Within PBEsol, the A step (close-packed, with a square microfacet) on the (111) surface of CoSi2 (fluorite structure, unreconstructed, terrace ending in a whole Si-Co-Si layer, one layer high, from the vicinal (335) surface with terraces 11.9 Å wide, lowest-energy edge termination in PBEsol at midway chemical potentials, whose least coordinated atom is Si with 5 neighbours, with 1 more Si atom per period than the crystal and its terraces would have, for the Si atom with 5 neighbours within 2.76 Å) is found to have an atomic shift from the bulk-truncated position perpendicular to the vicinal plane (positive toward the vacuum) of -0.19 Å and an average bond length change relative to bulk of -3.4 %. P_Si in orthorhombic RhSi (rhodium monosilicide) (Pnma, no. 62) was studied in r²SCAN (remark: not checked against measurements), where its formation energy above that of the most favorable P site, at the Rh-rich extreme where the formation energy of a native defect falls to zero equals 0.00 eV, its formation energy above that of the most favorable P site, at the Si-rich extreme where the formation energy of a native defect falls to zero equals 0.00 eV and its defect formation energy relative to the lowest-energy P site, with chemical potentials halfway between their extremes equals 0.00 eV.